{"formula": "HgZr₂Mo", "sg": "P4/mmm", "xc": "PBEsol", "V/N [Å^3/atom]": 19.5}
{"formula": "TaAu2Pd", "sg": "Pmmn", "case": "on the lattice of TaPt2Pd", "xc": "r²SCAN", "mean nearest-neighbor separation [Å]": 2.727, "Au-site bond length averaged over the 12 nearest neighbours [Å]": 2.804}
{"formula": "ScPd₃", "sg": "Pm3̄m", "case": "cell fixed to that of CmPd3", "xc": "HSE06", "theoretical bandgap energy [eV]": 0.00}
{"formula": "PtCu", "sg": "Pm-3m", "xc": "PBEsol", "formation energy per atom [eV/atom]": -0.09}
{"formula": "Zr₂TiSi₂", "sg": "P4/mbm", "xc": "PET-OMAD-S (machine-learned potential)", "formation energy per atom [eV/atom]": -0.93}
{"formula": "Fe5Ga2Si", "sg": "I4/mmm", "xc": "TM", "electronic density of states near the Fermi level (within about 0.2 eV) [states/eV per atom]": 0.582, "spin polarization P close to the Fermi level [%]": 68.04, "maximum spin magnetic moment on a single atom [μB]": 2.093}
{"formula": "Ga4As3Sb", "sg": "R3m", "xc": "MS-B86bl", "remark": "doubtful: it includes the strain energy of another functional's geometry", "formation energy per atom [eV/atom]": -0.27}
{"formula": "LaIn₂O₄", "sg": "Cmcm", "xc": "PBEsol", "compression modulus [GPa]": 136}
{"formula": "MoIrRu3Ni3", "sg": "P-4m2", "xc": "r²SCAN", "theoretical bandgap energy [eV]": 0.00}
{"formula": "BaWO₃", "sg": "Pm3̄m", "xc": "r²SCAN", "electronic density of states near the Fermi level (within about 0.4 eV) [states/eV per atom]": 0.350}
{"formula": "Ca2FeRh3", "sg": "R-3m", "xc": "r²SCAN", "remark": "not the ground state", "magnetic moment per atom [μB/atom]": 0.00}
{"formula": "AuSnSb", "sg": "F-43m", "xc": "r2SCAN+D3(BJ)", "formation energy per atom [eV/atom]": 0.04}
{"formula": "Pb₂HgZnSe₄", "sg": "Pmmm", "xc": "WC", "electronic density of states near the Fermi level (within about 0.2 eV) [states/eV per atom]": 0.333}
{"formula": "CdBi₂S₄", "sg": "R3̄m", "case": "[11̄00] axis strained uniaxially by +1.5%", "xc": "rev-vdW-DF2", "mh* (harmonic average over directions) [m_e]": 0.877, "strain energy [meV atom⁻¹]": 1.129, "longitudinal stress in uniaxial tension (+) or compression (−) [GPa]": 1.036}
{"formula": "MgNbFeAl", "sg": "F-43m", "xc": "LDA", "remark": "doubtful", "mh* (harmonic average over directions) [m_e]": 0.898}
{"formula": "Cs₃NbO₄", "sg": "Imm2", "case": "+1.5% biaxial strain parallel to (001)", "xc": "r²SCAN", "V/N [Å^3/atom]": 26.7}
{"formula": "Rh2Co3", "sg": "I4/mmm", "case": "at 2 GPa", "xc": "PBEsol+DMFT", "largest lasting magnetic moment of any d shell in the paramagnetic regime [μB]": 0.914, "maximum instantaneous local moment of a d shell [μB]": 1.660, "quasiparticle mass renormalization": 2.227}
{"formula": "ZrNbMn₄", "sg": "F4̄3m", "case": "uudd state", "xc": "GAM", "theoretical bandgap energy [eV]": 0.00}
{"formula": "Cd₅Hg₃Se₆Te₂", "sg": "R3m", "case": "ε = +1.5% along [11̄00], all other strain components zero", "xc": "MACE-MPA-0 (machine-learned potential)", "strain energy [meV atom⁻¹]": 1.366, "longitudinal stress in uniaxial tension (+) or compression (−) [GPa]": 0.899}
{"formula": "V₅MoFe₄", "sg": "P4/mmm", "xc": "PBEsol", "remark": "doubtful", "magnetic moment per atom [μB/atom]": 0.25}
{"formula": "C₃S₈", "sg": "P1̄", "xc": "optB88-vdW", "theoretical bandgap energy [eV]": 1.39}
{"formula": "Nb₅Ni", "sg": "P4/mmm", "xc": "PBEsol", "electronic density of states near the Fermi level (within about 0.2 eV) [states/eV per atom]": 1.185}
{"formula": "HgZn₄Se₂Te₃", "sg": "R3m", "xc": "SevenNet-0 (machine-learned potential)", "V/N [Å^3/atom]": 28.3}
{"formula": "HfCuSn", "sg": "Pnma", "xc": "r²SCAN", "V/N [Å^3/atom]": 18.2}
{"formula": "K₂RuF₆", "sg": "P3̄m1", "xc": "GAM", "electronic density of states near the Fermi level (within about 0.2 eV) [states/eV per atom]": 0.651, "spin polarization P close to the Fermi level [%]": -100, "maximum spin magnetic moment on a single atom [μB]": 1.602}
{"formula": "Ti₂AgAl₃", "sg": "P6₃/mmc", "xc": "PET-OMat-S (machine-learned potential)", "V/N [Å^3/atom]": 16.5}
{"formula": "Sb3Te4", "sg": "R-3m", "xc": "r2SCAN+D3(BJ)", "formation energy per atom [eV/atom]": -0.06}
{"formula": "Mn7S2Te5", "sg": "R3m", "case": "on the lattice of Zn7S2Te5", "xc": "PBEsol", "magnetic moment per atom [μB/atom]": 2.26}
{"formula": "TaNi₂", "sg": "Cmmm", "xc": "r²SCAN", "formation energy per atom [eV/atom]": -0.11}
{"formula": "Ru₃PtAl₄", "sg": "R3̄m", "case": "+1.5% biaxial strain parallel to (0001)", "xc": "MVS", "remark": "doubtful: the average over energy may be far from the value at the Fermi level itself, and can even change the other way", "electronic density of states near the Fermi level (within about 0.2 eV) [states/eV per atom]": 0.330}
{"formula": "Sr₂Cr₃As₂O₂", "sg": "I4/mmm", "case": "spin-unpolarized", "xc": "WC", "electronic density of states near the Fermi level (within about 0.4 eV) [states/eV per atom]": 0.999}
{"formula": "Mg₃Cu₄In", "sg": "I4/mmm", "xc": "r²SCAN", "formation energy per atom [eV/atom]": -0.08}